Simulation summary

Within DFT (r2SCAN), diffusion of the Si vacancy along the (011) twin boundary in MnP-type NiSi (remark: not checked against measurements) is found to have an E_segr vs the same defect in bulk NiSi (<0 = bound) of -0.26 eV.